When a B atom occupying a Hf lattice site (B_{Hf}) in polar orthorhombic hafnium oxide (space group #29) is calculated with DD-RSH-CAM (remark: a further charge may be stable; this method missed its lab check), the lowest thermodynamically stable charge state is -1 e.

We ran r²SCAN on intermetallic Hf₂Pd₂In (space group #127) (remark: not checked against measurements; the lattice has imaginary phonons at 295 K in one or more functionals) and found that its specific Sharvin conductance, (001) plane is 0.704 ×10¹⁵ S/m², its specific Sharvin conductance, (100) plane is 0.289 ×10¹⁵ S/m², its specific Sharvin conductance, (110) plane is 0.265 ×10¹⁵ S/m², its specific Sharvin conductance, (101) plane is 0.654 ×10¹⁵ S/m², its specific Sharvin conductance, (111) plane is 0.617 ×10¹⁵ S/m² and its mean ballistic G/A, averaged over all planes is 0.457 ×10¹⁵ S/m².

When an O atom (bonded to 4 In at 2.19 to 2.27 Å) in amorphous indium zinc oxide with an atomic In:Zn ratio of 5:1 (defect-free, quenched sample 1) is calculated with r²SCAN (remark: such values missed their lab check; a learned potential made the glass), the C_Q (e²qQ/h) of ¹⁷O is 1.25 MHz and the η (EFG) is 0.57.

We ran HSE on interstitial Mg (Mgᵢ) in rhombohedral yttrium oxyfluoride (with the pure elements as reservoirs) (remark: a lower state may be missing; not checked against measurements) and found that its defect formation energy at mid-gap is 0.43 eV, its stable charge state q at midgap EF is 2 e and its defect formation energy of the +2 charge state for EF at the valence band edge is -6.20 eV.

When the reaction Si-N + H2 → Si-H + H-N of one molecule with one Si-N bond in hydrogenated amorphous silicon carbonitride (SiCN:H) with 39% H (modelled as Si36N22C28H54) (at one 1.79 Å bond picked for a low transition state, with the attacked Si bonded to 1 N and 3 C, and the leaving N to 3 Si at angles of 106° and 115° to the bond) is calculated with r2SCAN+rVV10 (remark: not checked against measurements; the glass is a bond-switching model), the energy of the pre-reaction complex relative to the gas-phase molecule and the bare glass is -0.10 eV.

We ran HSE on Mg on Si's site next to N on O's site in α-quartz SiO2 (space group P3221) (charge +2, spin 1/2, about C1 symmetry, nucleus: O with 1 N at 1.31 Å and 1 Si at 1.69 Å, 1.31 Å from the atom with the most spin) and found that its isotropic hyperfine interaction with the oxygen-17 nucleus is -49.0 MHz, its anisotropic ¹⁷O hyperfine coupling constant b (A∥ = a + 2b) is -24.0 MHz, its ¹⁷O quadrupolar coupling constant CQ is -11.8 MHz, its quadrupole asymmetry parameter is 0.54, its N↑ − N↓ in the atom's Voronoi cell is 0.129 electrons and its spin-up minus spin-down s occupation in the atom's PAW sphere is 0.006 electrons.

We ran RPBE at r2SCAN's lattice on a vacancy of Si next to interstitial H in β-Si3N4 (space group P63/m) (charge -3, Cs symmetry) and found that its length of the defect's H-N bond is 1.033 angstrom and its H···N distance from the defect H atom to the nearest acceptor it points toward is 2.145 angstrom.

We ran scalar-relativistic r2SCAN on a single gas-phase pair of neutral Si and Y atoms (lowest electronic state found, the interaction energy over the bare nuclei's repulsion) (remark: not checked against measurements) and found that its Coulomb screening factor for atoms 1.8 Å apart is 0.000470, its Coulomb screening factor for atoms 2 Å apart is -0.000193 and its Coulomb screening factor for atoms 2.2 Å apart is -0.000527.

When c-CH(SiH)CHCHCHCH on CoSi₂(110) with mixed Co/Si termination is calculated with optB88-vdW//rev-vdW-DF2 (remark: the same calculation in rev-vdW-DF2 missed its lab check), the reaction energy to form it from the gases SiH₄, CH₄ and H₂ is 4.64 eV.

We ran r2SCAN+rVV10 with PBEsol's Born charges and ε∞ on anatase TiO2 with 2 Sc for Ti and 2 Ta for Ti in 8 formula units (lowest arrangement found, stress-free, space group P-1, the ideal anatase cell's axes a ≤ b, single domain at 0 K and fixed strain) (remark: this method missed its lab check) and found that its dielectric constant along a between fields of ±1 MV/cm is 49.4, its ΔPa at E = 1 MV/cm is 4.29 μC/cm2 and its energy-storage density W at E = 1 MV/cm (E ∥ a) is 2.11 J/cm³.

We ran ωB97M-V/SMD//B3LYP-D4 with 12 explicit outer waters on the aqueous [Co(OH)(H₂O)₅]⁺ ion (octahedral, quartet) and found that its average total charge on the outer waters (IAO analysis) is 0.20 e.

When the gas-phase oxidative addition CoCp(CO) + CH3OH → CoH(CH3O)Cp(CO) is calculated with transition-state theory with Eckart tunneling on PBE0-D3(BJ)//ωB97X-D3(BJ) (remark: the same calculation in ωB97M-V missed its lab check on rates; needs a change of spin, so may be far slower; may be far slower at low pressure), the log10 of the singlet-channel high-pressure limiting rate coefficient in cm³ molecule⁻¹ s⁻¹ at 100 °C is -30.1, the log10 of the singlet-channel high-pressure limiting rate coefficient in cm³ molecule⁻¹ s⁻¹ at 200 °C is -27.0, the log10 of the singlet-channel high-pressure limiting rate coefficient in cm³ molecule⁻¹ s⁻¹ at 300 °C is -25.0 and the log10 of the singlet-channel high-pressure limiting rate coefficient in cm³ molecule⁻¹ s⁻¹ at 400 °C is -23.5.

When an isolated slab with 6 metal-atom layers built from bulk ferroelectric Pca21 Hf₀.₅Zr₀.₅O₂ in the (100) orientation (polar axis c, Hf and Zr in alternate planes, with 2 × (O replaced by 2 F) on each face per 26 Å² cell) is calculated with r2SCAN+rVV10 (remark: not checked against measurements), the effective coordination number in cation layer 1, counted from the positively polarized surface is 6.6, the effective coordination number in cation layer 2, counted from the positively polarized surface is 6.8, the effective coordination number in cation layer 3, counted from the positively polarized surface is 6.8, the effective coordination number in cation layer 4, counted from the positively polarized surface is 6.8, the effective coordination number in cation layer 5, counted from the positively polarized surface is 6.8 and the effective coordination number in cation layer 6, counted from the positively polarized surface is 6.5.

When one Ar atom in P-doped silica glass (PSG, atomic P/Si = 1/8, Si₃₂P₄O₇₄ supercell) (at one cell's bottleneck, in a ring of 8 Si, 2 P and 10 O atoms, centred 2.11 Å from the nearest atom of the undisturbed glass, closest contact Ar to O 2.81 Å, at the transition state) is calculated with r2SCAN+rVV10 (remark: the glass is a bond-switching model), the Bader charge on Ar is 0.00 e, the max. glass-atom displacement is 1.10 angstrom and the E_strain (glass) is 0.71 eV.

We ran r2SCAN+rVV10//rev-vdW-DF2 on the reaction Ru(chd)(CO)3(g) + 8 Al(CH3)3(g) → RuAl6(s) + 2 AlH(CH3)2(g) + C6H6(g) + 3 CO(g) + 20 CH3(g) (chd: 1,3-cyclohexadiene) (remark: this method missed its lab check, putting depositions too far uphill) and found that its reaction energy without zero-point or thermal corrections is 33.91 eV, its reaction Gibbs energy at 200 °C with all gaseous species at partial pressures of 1 bar is 20.91 eV, its reaction Gibbs energy at 300 °C with all gaseous species at partial pressures of 1 bar is 18.63 eV and its reaction Gibbs energy at 400 °C with all gaseous species at partial pressures of 1 bar is 16.39 eV.

When an interstitial N segregant at a Σ9 symmetric tilt grain boundary in BCC Mo (boundary plane (114), tilt axis [11̄0]) (one N atom per 0.21 nm² of boundary, pulled along its normal at 0 K with the lateral lattice held, 36-site bicrystal 4.5 Å across at its narrowest with boundaries 14 Å apart, strain counted from the clean bicrystal's length) is calculated with r²SCAN (remark: not fully relaxed), the largest void radius at 15% strain (measured to the nearest nucleus) is 2.9 angstrom and the largest lateral slip between neighbouring atoms (at 15% strain) is 1.1 Å.